Calculated properties

At the SOGGA11 level, NbIr [P21/m] shows a density of electronic states g(E) within roughly 0.2 eV on either side of the Fermi level of 0.658 states/eV per atom and an average electron speed at the Fermi level of 4.766 10⁵ m/s.